Simulation summary

## Ga2Al2As2O9 in Pbam
r2SCAN results
bulk modulus: 114 GPa

## Th5Bi3 in P63/mcm, hexagonal
r2SCAN+rVV10 results
bulk modulus: 73.4 GPa

## ordered Hf0.75Ti0.25S2 in R-3m, rhombohedral
r2SCAN+rVV10 results
bulk modulus: 28.7 GPa

## C21H13CdNO4 in P-1, triclinic
r2SCAN+rVV10 results
bulk modulus: 16.9 GPa

## La4Au3Ge in Pmm2, orthorhombic
r2SCAN results
bulk modulus: 67.2 GPa

## Ti3Nb3B4 in Amm2, orthorhombic
r2SCAN results
bulk modulus: 212 GPa

## Hf2N2Se in Immm, orthorhombic
r2SCAN results
bulk modulus: 133 GPa

## LaAg(SO4)2 in P-3m1, trigonal
r2SCAN results
bulk modulus: 63.3 GPa

## barium peroxide (BaO2) in Pnma, orthorhombic
r2SCAN results
bulk modulus: 65.3 GPa
observed: BaO2 (I4/mmm): bulk modulus = 105 GPa

## Ba2Sr6Pt in Fm-3m
r2SCAN results
bulk modulus: 12.5 GPa

## Zr6PdGa in Pm-3
r2SCAN results
bulk modulus: 109 GPa

## LuCuW2O8 in P2/c, monoclinic
r2SCAN results
bulk modulus: 113 GPa